Within rev-vdW-DF2, the band of the Hf-Cl stretch of Cl bonded to Hf (one mode per cell) at the reacting site before the step (O)2HfCl2* + H2O → (O)2HfCl(OH)* + HCl (earlier: HfCl4 binds at O-H and loses Cl as HCl, then the grafted group loses Cl as HCl to another O-H) on SiO₂ (amorphous, surface OH: 4.1 nm⁻²) (lateral cell size 1.5 nm²) (remark: not checked against measurements; one small patch, and a learned potential made the glass; less sure, as it couples to atoms that were held) is found to have an infrared intensity (per cell, field normal to the surface) of 42 km/mol.